DFT results

According to HSE06 at r2SCAN's lattice, a C(Si)-F(C) pair in 4H-silicon carbide (space group P6_3mc) (4H polytype, charge state -1, point group Cs) has a mean C–C distance (defect C to 3 neighbours) of 1.607 angstrom and a fluorine–silicon bond distance in the defect center of 1.610 angstrom.